Computed values

[DFT (r2SCAN)] Fe3NiN (Cmcm, orthorhombic): average volume per atom = 10.4 Å^3/atom
[DFT (r2SCAN)] HfAgIn (Pmmn, orthorhombic): imaginary dielectric function ε2 (interband only) at 3 eV = 14, imaginary dielectric function ε2 (interband only) at 5 eV = 7.1
[DFT (r2SCAN)] LuBi2O4I (P4/mmm, tetragonal): average Bader charge of Lu = 2.27 e, average Bader charge of Bi = 1.83 e, average Bader charge of O = -1.32 e, average Bader charge of I = -0.65 e
[r2SCAN+rVV10] KUI6 (C2/m, monoclinic): ΔEf = -1.10 eV per atom